First-principles data

According to HSE06, Ca1 O6 Sn2 Sr1 (space group Pmc2$_{1}$, #26) has a calculated E$_{g}$^dir of 3.92 eV, a calculated band gap with SOC of 3.83 eV and a calculated SOC-corrected minimum direct gap of 3.92 eV.

At the HSE06 level, F9 Ni2 Pb1 (space group C2, #5) shows a calculated E$_{g}$^dir of 1.34 eV and a calculated band gap with SOC of 1.33 eV.